DFT results

Compound; Symmetry; Theory; Result
monoclinic FO4Sb3; P2_1/c; DFT-r2SCAN; "Sb–O nearest-neighbor distance 1.97 angstrom; Sb–F nearest-neighbor distance 2.07 angstrom"
tetragonal In3Zr; I4/mmm; DFT-r2SCAN; "In–In nearest-neighbor distance 3.01 angstrom; Zr–In nearest-neighbor distance 3.01 angstrom"
monoclinic CuF2O3W; P2_1/m; DFT-r2SCAN; "W–O nearest-neighbor distance 1.75 angstrom; Cu–O nearest-neighbor distance 1.87 angstrom; Cu–F nearest-neighbor distance 1.95 angstrom"
monoclinic LuNiO3; -; r2SCAN+U; "Ni–O nearest-neighbor distance 1.89 angstrom; Lu–O nearest-neighbor distance 2.18 angstrom"
monoclinic Bi2Rh; P2_1/c; DFT-r2SCAN; Rh–Bi nearest-neighbor distance 2.69 angstrom
rhombohedral O6PdSr4; R-3c; DFT-r2SCAN; "Pd–O nearest-neighbor distance 2.06 angstrom; Sr–O nearest-neighbor distance 2.46 angstrom"
monoclinic BMn2O4; P2_1/c; r2SCAN+U; "B–O nearest-neighbor distance 1.35 angstrom; Mn–O nearest-neighbor distance 1.89 angstrom"
SrSiO3; P-1; DFT-r2SCAN; "Si–O nearest-neighbor distance 1.60 angstrom; Sr–O nearest-neighbor distance 2.45 angstrom"